Calculated properties

ScₓMg₁₋ₓNi₂Sn (x = 0.25) (space group Fm3̄m, No. 225), randomly substituted solid solution; DFT (r2SCAN); volume per atom: 14 Å3/atom